Compound & System & Functional & Remark & Activation energy for molecular desorption from the Arrhenius equation at 250 °C [eV] & log₁₀ of the Arrhenius prefactor for desorption of the intact molecule, in s⁻¹, at 250 °C & log10 of the first-order rate constant for molecular desorption in s⁻¹ at 150 °C & log10 of the first-order rate constant for molecular desorption in s⁻¹ at 250 °C \\
\hline
a-Si3N4 with 4.3 NH2/nm² and 4.3 NH/nm² & tricarbonyl(trimethylenemethane)ruthenium adsorbed on a full inhibitor layer of dichlorodimethylsilane (bound by SiMe2Cl2 + H* → SiC2H6Cl* + HCl; 2.6 per nm²), less one molecule per cell,, 1.16 nm² cell & transition-state theory on r2SCAN+rVV10 & not checked against measurements; one patch of a glass that a learned potential made; the slab has a lower form; with estimated vibrations & 0.48 & 17.6 & 11.8 & 12.9 \\